| Crystal | Symmetry | Theory | Result |
|---|---|---|---|
| Sr2LaInO | P4/mmm | r2SCAN+rVV10 | fraction of incident sunlight absorbed by an opaque specimen 54 %; light transmittance τ_v of a 10 nm layer 35 %; width of the hyperbolic region 0.00 eV; average interband contribution to Im(ε) in the 800–2500 nm range 18 |
| Cu2AuAlS4 | I-42m | r²SCAN | reflectivity at 450 nm 9 %; reflectivity at 550 nm 4 %; reflectivity at 633 nm 17 %; reflectivity at 650 nm 31 % |
| ThPd5Cu2 | I4/mmm | r²SCAN | resistivity–mean free path product along the worst axis 43.4 ×10⁻¹⁶ Ω m² |
| farringtonite-type Co3(PO4)2 | - | HSE06 | theoretical energy gap 4.74 eV |
| C13H14F2N6O2 | P-1 | r2SCAN+rVV10 | C 2p PDOS per atom integrated over occupied states 2.6; occupied C 2p band center relative to the valence band maximum -4.98 eV; H 1s PDOS per atom integrated over occupied states 0.6; occupied H 1s band center relative to the valence band maximum -5.94 eV; O 2p PDOS per atom integrated over occupied states 4.9; occupied O 2p band center relative to the valence band maximum -3.31 eV |
| NaTl3In2Cl6 | C2/m | r2SCAN+rVV10 | principal EFG component V_zz at the Na site 0.78 ×10²¹ V/m²; EFG asymmetry parameter η at the Na site 0.18; size of the Na NMR quadrupolar coupling C_Q 1.97 MHz; highest nuclear quadrupole resonance frequency of sodium 0.991 MHz; principal EFG component V_zz at the In site 2.73 ×10²¹ V/m²; EFG asymmetry parameter η at the In site 0.45 |
| Mg3Au4In7 | C2/m | r²SCAN | interband ε_2 at 0.5 eV 151; interband ε_2 at 0.75 eV 89; interband ε_2 at 1 eV 59; interband ε_2 at 1.25 eV 47; interband ε_2 at 1.5 eV 39; interband ε_2 at 2 eV 22 |
| β-V4As3 | - | r²SCAN | ratio of absorption cross-section to particle volume for a small sphere suspended in water at wavelengths of 400 to 700 nm 14 μm²/μm³; ratio of absorption cross-section to particle volume for a small sphere suspended in water at wavelengths of 700 to 1350 nm 4.9 μm²/μm³ |
| Mg3Pt12Sn | P4/mmm | r²SCAN | density of states at the Fermi energy including spin-orbit interaction 0.85 per eV per atom |
| Sr3GdRhO6 | R-3c | r²SCAN | m_n* parallel to the (001) plane 6.0 m_e; electron effective mass along [001] 3.6 m_e |
| V5Rh4Ir | P4/mmm | r²SCAN | V-3d N(E_F) per eV per V atom 1.34; Rh-4d N(E_F) per eV per Rh atom 0.40; Ir-5d N(E_F) per eV per Ir atom 0.40 |
| Sr2Pt2Zn | C2/c | r²SCAN | interband ε_2 at 3 eV 8.9; interband ε_2 at 5 eV 5.6 |